Compound & System & Theory & Titanium–oxygen separation along the bond to the leaving group [angstrom] \\
\hline
the intermediate in the aqueous cleavage of the Ti-O bond of Ti(OH)3-OTi(OH)3 (a cluster model of TiO2) by NH2OH (by its O) & 3 further explicit waters, etchant at 1 mol/L, a path on which the metal first binds the new group; at this point: with the bond whole and a new group other than water on the metal & B3LYP-D4/C-PCM & 1.785 \\